{"compound": "ZrSnO4", "space_group": "P-421m", "method": "r2SCAN50", "remark": "doubtful: it includes the strain energy of another functional's geometry", "energy per atom referenced to the I41md atomic arrangement [meV/atom]": -0.924}